With rev-vdW-DF2, we obtain for atomic H adsorbed on Mo(110) precovered with 10.7 F per nm² (1.12 nm² cell) (remark: the layer has a lower arrangement that the search missed) a d_min(H–Mo), adsorbate H to surface Mo of 1.88 Å.